Calculated properties

substrate-free ZrO2 film 8 cation layers thick, cut parallel to the (110) plane of the monoclinic P21/c crystal, O → 2 F substitution, 2 per 39 Å² on each side / r2SCAN+rVV10 (remark: not checked against measurements) / mean d(cation–F) for 1-coordinate F at the surface: 1.89 Å / average partial charge (Bader) on surface F attached to 1 cation: -0.66 e / ⟨dM–F⟩ for surface μ_2-F: 2.15 Å / average Bader charge of 2-fold coordinated surface F: -0.77 e / ⟨dM–F⟩ for surface μ_3-F: 2.25 Å / average Bader charge of 3-fold coordinated surface F: -0.78 e
a free-standing (011) film of 8 cation layers cut from polar orthorhombic (Pca21) Hf0.5Zr0.5O2, polar axis c, Hf and Zr in alternate planes, 1×2 cell, with 1 × (F⁻ added on the positive face and O replaced by F on the negative face) per 75 Å² cell / r2SCAN+rVV10 (remark: not checked against measurements) / mean bond length of F bound to 1 cation (at the polarization's positive face): 1.91 Å / mean Bader charge of F bound to 1 cation (at the polarization's positive face): -0.70 e / mean M–(μ_2-O) bond distance on the face with positive bound charge: 2.00 Å / mean Bader charge of 2-coordinate oxygen at the positively polarised face: -1.25 e / mean M–(μ_3-O) bond distance on the face with positive bound charge: 2.13 Å / mean Bader charge of 3-coordinate oxygen at the positively polarised face: -1.31 e
Pca2_1 HfO2 (101) slab in vacuum (8 cation layers), polarization along c, fluorine substituted for oxygen 2:1 on both surfaces, 1 O replaced per surface per 36 Å² cell / r2SCAN+rVV10 (remark: not checked against measurements; it may have no barrier to the lower form; only metastable) / mean bond length of F bound to 1 cation (at the polarization's positive face): 1.91 Å / mean Bader charge of F bound to 1 cation (at the polarization's positive face): -0.70 e / mean M–(μ_2-F) bond distance on the face with positive bound charge: 2.15 Å / mean Bader charge of 2-coordinate fluorine at the positively polarised face: -0.77 e / mean M–(μ_3-O) bond distance on the face with positive bound charge: 2.11 Å / mean Bader charge of 3-coordinate oxygen at the positively polarised face: -1.29 e